First-principles data

| compound | system | theory | remark | bulk-normalized polar displacement at the slab center (component along the bulk polarization) [%] | u_cation − u_anion at the slab center, projected on the normal pointing to the positive face [Å] |
|---|---|---|---|---|---|
| freestanding (111)-oriented HfO2 thin film 3 cation layers thick, cut from the ferroelectric orthorhombic Pca2_1 phase | c-axis polarization, 1×2 surface periodicity, positive face gaining and negative face losing 1 O²⁻ per 90 Å² | r²SCAN+rVV10 | not checked against measurements | 92 | 0.156 |